Computed values

formula, case, method, remark, "Fermi level, counted upwards from the conduction band minimum, at which the ion takes two electrons and parts into a neutral O vacancy and a distant ion (charge +1) [eV]"
"chlorine incorporated in place of oxygen in an amorphous oxide of In, Ga and Zn in the atomic ratio 5:1:6", "in place of an O atom that was bonded to four Zn atoms at 1.91, 1.93, 1.94 and 1.98 Å", r2SCAN, a learned potential made the glass; not checked against measurements; one site in one model, 0.73
"fluorine incorporated in place of oxygen in an amorphous oxide of In, Ga and Zn in the atomic ratio 1:4:1", "where the host O had bonds of 1.82 Å to Ga, 1.96 Å to Zn and 2.08 Å to In", DD-PBE0, a learned potential made the glass; not checked against measurements; one site in one model, -0.48
fluorine-on-oxygen substitutional defect in InGaZnO₄ (amorphous), "in place of an O atom that had three In nearest neighbors at 2.05, 2.06 and 2.12 Å", HSE06, a learned potential made the glass; not checked against measurements; one site in one model, 0.40
F on O's site in amorphous Ga2O3, "at an O site originally bonded to Ga at 1.86 Å, Ga at 1.89 Å, Ga at 1.96 Å", DD-PBE0, a learned potential made the glass; not checked against measurements; one site in one model, -0.46
F on O's site in amorphous In-Zn oxide (In:Zn = 1:1), "at an O site originally bonded to Zn at 1.86 Å, Zn at 1.88 Å, In at 2.07 Å", HISS, a learned potential made the glass; not checked against measurements; one site in one model, 0.12
"fluorine incorporated in place of oxygen in an amorphous oxide of In, Ga and Zn in the atomic ratio 3:2:1", "O site with d(O–Ga) = 2.00 Å and d(O–In) = 2.15, 2.17, 2.23 Å in the defect-free cell", HSE06 (relaxed in HSE06), a learned potential made the glass; not checked against measurements; one site in one model, 0.88
Cl on O's site in amorphous In-Ga-Zn oxide (In:Ga:Zn = 1:1:4), mean over sites, DD-PBE0, a learned potential made the glass; not checked against measurements; the sites that gave a value needn't be typical, -0.07
F on O's site in amorphous Ga-Zn oxide (Ga:Zn = 5:1), "at an O site originally bonded to Ga at 1.90 Å, Ga at 1.92 Å, Zn at 2.01 Å, Zn at 2.12 Å", HSE06, a learned potential made the glass; not checked against measurements; one site in one model; includes a lasting rearrangement of the glass, 0.37
F on O's site in amorphous In-Ga-Zn oxide (In:Ga:Zn = 4:1:1), "at an O site originally bonded to In at 2.12 Å, In at 2.15 Å, In at 2.17 Å, In at 2.20 Å", HISS, a learned potential made the glass; not checked against measurements; one site in one model, 0.74
F on O's site in amorphous In-Ga-Zn oxide (In:Ga:Zn = 2:1:2), mean over sites, r2SCAN, "a learned potential made the glass; not checked against measurements; some of the neutral vacancies are shallow in r2SCAN, and may ionise in a larger cell", 0.91
one F atom replacing one O atom in amorphous In-Ga oxide (In:Ga atomic ratio 1:2), averaged over sites, HISS, a learned potential made the glass; not checked against measurements, 0.13
one F atom replacing one O atom in amorphous In-Ga oxide (In:Ga atomic ratio 2:1), "in place of an O atom that was bonded to four In atoms at 2.08, 2.14, 2.15 and 2.40 Å", HISS, a learned potential made the glass; not checked against measurements; one site in one model, 0.72
Cl on O's site in amorphous In2O3, "at an O site originally bonded to In at 2.06 Å, In at 2.13 Å, In at 2.21 Å, In at 2.44 Å", r2SCAN, a learned potential made the glass; not checked against measurements; one site in one model, 0.86
"fluorine incorporated in place of oxygen in an amorphous oxide of In, Ga and Zn in the atomic ratio 3:1:1", "in place of an O atom that had three In nearest neighbors at 2.03, 2.06 and 2.09 Å", r2SCAN, a learned potential made the glass; not checked against measurements; one site in one model, 0.90
Cl on O's site in amorphous In-Ga-Zn oxide (In:Ga:Zn = 1:1:2), mean over sites, r2SCAN, a learned potential made the glass; not checked against measurements; the sites that gave a value needn't be typical, 0.56
one Cl atom replacing one O atom in amorphous Ga-Zn oxide (Ga:Zn atomic ratio 1:5), "site: O, original bonds: O–Ga 1.80 Å, O–Ga 1.82 Å, O–Zn 1.96 Å", r2SCAN, a learned potential made the glass; not checked against measurements; one site in one model; includes a lasting rearrangement of the glass, 0.71
one Cl atom replacing one O atom in amorphous In-Ga oxide (In:Ga atomic ratio 1:5), "O site, d(O–Ga) = 1.91, 2.06, 2.07 Å and d(O–In) = 2.33 Å in the defect-free cell", HSE06, a learned potential made the glass; not checked against measurements; one site in one model; includes a lasting rearrangement of the glass, 0.57
one F atom replacing one O atom in amorphous Ga-Zn oxide (Ga:Zn atomic ratio 1:1), "site: O, original bonds: O–Ga 1.83 Å, O–Ga 1.88 Å, O–Zn 1.99 Å", HSE06, a learned potential made the glass; not checked against measurements; one site in one model, 0.20
F on O's site in amorphous In-Ga-Zn oxide (In:Ga:Zn = 10:1:1), "at an O site originally bonded to In at 2.11 Å, In at 2.18 Å, In at 2.20 Å, In at 2.44 Å", DD-PBE0, a learned potential made the glass; not checked against measurements; one site in one model, 0.78
one Cl atom replacing one O atom in amorphous In-Ga oxide (In:Ga atomic ratio 3:1), "site: O, original bonds: O–Ga 1.81 Å, O–Ga 1.99 Å, O–In 2.10 Å", HSE06 (relaxed in HSE06), a learned potential made the glass; not checked against measurements; one site in one model, 0.46
"fluorine incorporated in place of oxygen in an amorphous oxide of In, Ga and Zn in the atomic ratio 4:2:3", "in place of an O atom that had three In nearest neighbors at 2.05, 2.10 and 2.11 Å", DD-PBE0, a learned potential made the glass; not checked against measurements; one site in one model, 0.16
"fluorine incorporated in place of oxygen in an amorphous oxide of In, Ga and Zn in the atomic ratio 3:1:2", "on O site, pre-defect bond distances to Ga/In/In = 1.80/2.07/2.24 Å", r2SCAN, a learned potential made the glass; not checked against measurements; one site in one model, 0.57
"chlorine incorporated in place of oxygen in an amorphous oxide of In, Ga and Zn in the atomic ratio 2:1:1", "site: O, original bonds: O–Ga 1.83 Å, O–Ga 1.84 Å, O–Zn 2.03 Å", DD-PBE0, a learned potential made the glass; not checked against measurements; one site in one model, -0.19
Cl on O's site in amorphous In-Zn oxide (In:Zn = 1:2), mean over sites, HSE06 (relaxed in HSE06), "a learned potential made the glass; not checked against measurements; the sites that gave a value needn't be typical; some of the neutral vacancies are shallow in r2SCAN, and may ionise in a larger cell", 0.51